Computed values

KV4Mn3O12 in P1
functional: PBE+U
volume: 10.7 Å³ per atom